We ran optB88-vdW on the (10-10) facet of wurtzite SiC (film thickness: 13.4 Å, termination: H) (remark: doubtful: it includes the strain energy of another functional's geometry) and found that its surface formation energy with respect to the bulk and H2 molecules is 0.092 J/m2.

When the (0001) facet of SiGe [No. 187] (film thickness: 12.9 Å, termination: H) is calculated with PET-MAD-S 1.6 (machine-learned potential), the surface formation energy with respect to the bulk and H2 molecules is 0.346 J/m2.